DFT results

FeP3Ru (space group C2/m, #12) | r²SCAN+rVV10 | density: 6.31 g/cm³ | energy above competing phases: 123 meV/atom | cohesive energy: 4.94 eV/atom | states at Fermi level: 0.08 per eV per atom
BeMg2O3 (space group Cmc2_1, #36) | DFT (r2SCAN) | density: 3.32 g/cm³ | energy above competing phases: 101 meV/atom | cohesive energy: 5.50 eV/atom
MgScN (space group P3m1) | DFT (r2SCAN) | density: 3.01 g/cm³ | energy above competing phases: 195 meV/atom | cohesive energy: 4.77 eV/atom | states at Fermi level: 0.22 per eV per atom
InO5RuTi2 (space group Pmma, #51) | r²SCAN+U | density: 5.41 g/cm³ | energy above competing phases: 91 meV/atom | states at Fermi level: 0.17 per eV per atom
AuGaHf (space group F-43m, #216) | DFT (r2SCAN) | density: 12.32 g/cm³ | energy above competing phases: 13 meV/atom | cohesive energy: 4.80 eV/atom
MnO6Y3 (space group R-3, #148) | r²SCAN+U | density: 5.04 g/cm³ | energy above competing phases: 52 meV/atom
Bi4Pd3Rh2 (space group P2_1/m, #11) | r²SCAN+rVV10 | density: 12.37 g/cm³ | energy above competing phases: 29 meV/atom | cohesive energy: 4.13 eV/atom | states at Fermi level: 0.49 per eV per atom
HfNZn (space group P3, #143) | DFT (r2SCAN) | density: 10.91 g/cm³ | energy above competing phases: 82 meV/atom | cohesive energy: 5.40 eV/atom | states at Fermi level: 0.16 per eV per atom
Gd4O5 (space group P4_2mc, #105) | DFT (r2SCAN) | density: 7.40 g/cm³ | energy above competing phases: 72 meV/atom | cohesive energy: 6.74 eV/atom
Cu3Sb2 (space group I4/mmm, #139) | r²SCAN+rVV10 | density: 8.40 g/cm³ | energy above competing phases: 40 meV/atom | cohesive energy: 3.56 eV/atom | states at Fermi level: 0.39 per eV per atom
Ga2O3Sn2 (space group P-3, #147) | r²SCAN+rVV10 | density: 5.88 g/cm³ | energy above competing phases: 75 meV/atom | cohesive energy: 4.54 eV/atom | states at Fermi level: 0.10 per eV per atom
Al9Fe21O40 (space group C2, #5) | r²SCAN+U | density: 4.78 g/cm³ | energy above competing phases: 30 meV/atom